Simulation summary

formula; space group; method; result
rhombohedral indium sulfide (In₂S₃); #167; DFT-r2SCAN; "temperature coefficient of the conduction band edge at 300 K (fixed lattice) -0.05 meV/K; CBM ZPR (fixed lattice) -31 meV; electron–phonon renormalisation of the conduction band minimum at 300 K with fixed lattice parameters -39 meV"
triclinic InSe₃; #1; DFT-r2SCAN; "temperature coefficient of the conduction band edge at 300 K (fixed lattice) -0.36 meV/K; CBM ZPR (fixed lattice) -38 meV; electron–phonon renormalisation of the conduction band minimum at 300 K with fixed lattice parameters -124 meV"
orthorhombic germanium telluride (GeTe); #62; DFT-r2SCAN; "temperature coefficient of the conduction band edge at 300 K (fixed lattice) 0.03 meV/K; CBM ZPR (fixed lattice) -12 meV; electron–phonon renormalisation of the conduction band minimum at 300 K with fixed lattice parameters 2 meV"
monoclinic yttrium oxide; -; DFT-r2SCAN; "temperature coefficient of the conduction band edge at 300 K (fixed lattice) -0.33 meV/K; CBM ZPR (fixed lattice) -248 meV; electron–phonon renormalisation of the conduction band minimum at 300 K with fixed lattice parameters -295 meV"
tetragonal SrTiO3; I4/mcm; DFT-r2SCAN; "VBM shift per unit temperature at 300 K excluding lattice expansion 0.04 meV/K; VBM ZPR (fixed lattice) 244 meV; VB edge energy shift ΔEv at 300 K excluding lattice expansion 229 meV"
wurtzite cadmium sulfide; #186; DFT-r2SCAN; "temperature coefficient of the conduction band edge at 300 K (fixed lattice) -0.25 meV/K; CBM ZPR (fixed lattice) -36 meV; electron–phonon renormalisation of the conduction band minimum at 300 K with fixed lattice parameters -93 meV"
scheelite-type BaWO4; I41/a; DFT-r2SCAN; "temperature coefficient of the conduction band edge at 300 K (fixed lattice) -0.80 meV/K; CBM ZPR (fixed lattice) -356 meV; electron–phonon renormalisation of the conduction band minimum at 300 K with fixed lattice parameters -503 meV"
tetragonal ordered Hg₀.₅Cd₀.₅Te; #115; DFT-r2SCAN; "VBM shift per unit temperature at 300 K excluding lattice expansion 0.06 meV/K; VBM ZPR (fixed lattice) 13 meV; VB edge energy shift ΔEv at 300 K excluding lattice expansion 14 meV"
orthorhombic Ag₂GeS₃; #36; DFT-r2SCAN; "VBM shift per unit temperature at 300 K excluding lattice expansion -0.08 meV/K; VBM ZPR (fixed lattice) 37 meV; VB edge energy shift ΔEv at 300 K excluding lattice expansion 3 meV"
hexagonal AlInO₃; #194; DFT-r2SCAN; "temperature coefficient of the conduction band edge at 300 K (fixed lattice) -0.23 meV/K; CBM ZPR (fixed lattice) -153 meV; electron–phonon renormalisation of the conduction band minimum at 300 K with fixed lattice parameters -186 meV"
BaCu2Se2; Pnma; DFT-r2SCAN; "temperature coefficient of the conduction band edge at 300 K (fixed lattice) -0.02 meV/K; CBM ZPR (fixed lattice) -17 meV; electron–phonon renormalisation of the conduction band minimum at 300 K with fixed lattice parameters -18 meV"
monoclinic zirconium molybdate (ZrMo₂O₈); #12; DFT-r2SCAN; "VBM shift per unit temperature at 300 K excluding lattice expansion 0.53 meV/K; VBM ZPR (fixed lattice) 326 meV; VB edge energy shift ΔEv at 300 K excluding lattice expansion 423 meV"
CaIn2P2; P63/mmc; DFT-r2SCAN; "VBM shift per unit temperature at 300 K excluding lattice expansion -0.03 meV/K; VBM ZPR (fixed lattice) 12 meV; VB edge energy shift ΔEv at 300 K excluding lattice expansion 4 meV"
cubic ordered Ge₀.₁₂₅Si₀.₈₇₅; #215; DFT-r2SCAN; "temperature coefficient of the conduction band edge at 300 K (fixed lattice) -0.09 meV/K; CBM ZPR (fixed lattice) -24 meV; electron–phonon renormalisation of the conduction band minimum at 300 K with fixed lattice parameters -40 meV"
chalcopyrite CuBS₂; -; DFT-r2SCAN; "temperature coefficient of the conduction band edge at 300 K (fixed lattice) -0.19 meV/K; CBM ZPR (fixed lattice) -75 meV; electron–phonon renormalisation of the conduction band minimum at 300 K with fixed lattice parameters -108 meV"
ZnIn2Se3S; P1; DFT-r2SCAN; "temperature coefficient of the conduction band edge at 300 K (fixed lattice) -0.28 meV/K; CBM ZPR (fixed lattice) -34 meV; electron–phonon renormalisation of the conduction band minimum at 300 K with fixed lattice parameters -99 meV"
YAP (yttrium orthoaluminate); -; DFT-r2SCAN; "VBM shift per unit temperature at 300 K excluding lattice expansion 0.30 meV/K; VBM ZPR (fixed lattice) 293 meV; VB edge energy shift ΔEv at 300 K excluding lattice expansion 333 meV"
Zn3V2O8; C2/c; DFT-r2SCAN; "temperature coefficient of the conduction band edge at 300 K (fixed lattice) -0.40 meV/K; CBM ZPR (fixed lattice) -270 meV; electron–phonon renormalisation of the conduction band minimum at 300 K with fixed lattice parameters -340 meV"
cubic ordered AlSb₀.₁₂₅As₀.₈₇₅; #216; DFT-r2SCAN; "VBM shift per unit temperature at 300 K excluding lattice expansion 0.22 meV/K; VBM ZPR (fixed lattice) 42 meV; VB edge energy shift ΔEv at 300 K excluding lattice expansion 90 meV"
AgCd2GaSe2S2; Cm; DFT-r2SCAN; "VBM shift per unit temperature at 300 K excluding lattice expansion 0.10 meV/K; VBM ZPR (fixed lattice) 37 meV; VB edge energy shift ΔEv at 300 K excluding lattice expansion 54 meV"
delafossite CuGaO2; R-3m; DFT-r2SCAN; "temperature coefficient of the conduction band edge at 300 K (fixed lattice) -0.27 meV/K; CBM ZPR (fixed lattice) -100 meV; electron–phonon renormalisation of the conduction band minimum at 300 K with fixed lattice parameters -153 meV"
HfGeTe4; Cmc21; DFT-r2SCAN; "VBM shift per unit temperature at 300 K excluding lattice expansion 0.08 meV/K; VBM ZPR (fixed lattice) 10 meV; VB edge energy shift ΔEv at 300 K excluding lattice expansion 27 meV"
chalcopyrite CuInS2; I-42d; DFT-r2SCAN; "temperature coefficient of the conduction band edge at 300 K (fixed lattice) -0.06 meV/K; CBM ZPR (fixed lattice) -21 meV; electron–phonon renormalisation of the conduction band minimum at 300 K with fixed lattice parameters -32 meV"
chalcopyrite magnesium germanium arsenide; -; DFT-r2SCAN; "VBM shift per unit temperature at 300 K excluding lattice expansion 0.16 meV/K; VBM ZPR (fixed lattice) 22 meV; VB edge energy shift ΔEv at 300 K excluding lattice expansion 58 meV"
orthorhombic ZrSr₂O₄; #55; DFT-r2SCAN; "VBM shift per unit temperature at 300 K excluding lattice expansion 0.41 meV/K; VBM ZPR (fixed lattice) 288 meV; VB edge energy shift ΔEv at 300 K excluding lattice expansion 349 meV"
Zn2SeS; P3m1; DFT-r2SCAN; "VBM shift per unit temperature at 300 K excluding lattice expansion 0.20 meV/K; VBM ZPR (fixed lattice) 43 meV; VB edge energy shift ΔEv at 300 K excluding lattice expansion 86 meV"
hexagonal dysprosium oxide; -; DFT-r2SCAN; "VBM shift per unit temperature at 300 K excluding lattice expansion 0.27 meV/K; VBM ZPR (fixed lattice) 202 meV; VB edge energy shift ΔEv at 300 K excluding lattice expansion 241 meV"
orthorhombic YF3; Pnma; DFT-r2SCAN; "temperature coefficient of the conduction band edge at 300 K (fixed lattice) -0.84 meV/K; CBM ZPR (fixed lattice) -461 meV; electron–phonon renormalisation of the conduction band minimum at 300 K with fixed lattice parameters -602 meV"
orthorhombic Hf₂MgO₅; #63; DFT-r2SCAN; "VBM shift per unit temperature at 300 K excluding lattice expansion 0.41 meV/K; VBM ZPR (fixed lattice) 293 meV; VB edge energy shift ΔEv at 300 K excluding lattice expansion 360 meV"
tetragonal TiHf₂O₆; #136; DFT-r2SCAN; "VBM shift per unit temperature at 300 K excluding lattice expansion 0.21 meV/K; VBM ZPR (fixed lattice) 244 meV; VB edge energy shift ΔEv at 300 K excluding lattice expansion 275 meV"
trigonal Sr₂BaO₃; #164; DFT-r2SCAN; "temperature coefficient of the conduction band edge at 300 K (fixed lattice) -0.05 meV/K; CBM ZPR (fixed lattice) -129 meV; electron–phonon renormalisation of the conduction band minimum at 300 K with fixed lattice parameters -122 meV"
cubic ordered In₀.₈₇₅Al₀.₁₂₅Sb; #216; DFT-r2SCAN; "temperature coefficient of the conduction band edge at 300 K (fixed lattice) -0.04 meV/K; CBM ZPR (fixed lattice) -5 meV; electron–phonon renormalisation of the conduction band minimum at 300 K with fixed lattice parameters -15 meV"